Computed values

* Cd2 S1 Se1 (space group No. 141), biaxially strained by +0.75% in the (001) plane: r2SCAN strain perpendicular to the (001) plane -0.581 %
* B1 F4 H3 O1 (space group No. 2), pressure: 3 GPa: HSE06+D3(BJ) (remark: without LO-TO splitting) ω_max(Γ) 3328 cm^-1
* Al2 Ga3 P5 (space group No. 44), with the lattice vectors of Ga3Al2As5: DD-RSH-CAM computed bandgap energy 2.27 eV
* CuAs (space group P-3m1): HSE06 computed bandgap energy 0.00 eV
* Ag3 Al1 Sn2 Sr6 (space group No. 5), ε_[001] = +2%, uniaxial: r2SCAN volume 33.6 Å3/atom
* As2 Cd1 Si1 (space group No. 122), with the lattice vectors of ZnSiAs2: LDA computed smallest direct gap 1.197 eV; vs observed: unstrained As2 Cd1 Si1 (I-42d): band gap = 1.52 eV
* Pd3CuNi2In6 (space group R-3): OFR2 E_f -0.26 eV atom⁻¹
* Co2 Cu1 Ti3 (space group No. 123): PBEsol volume 13.1 Å3/atom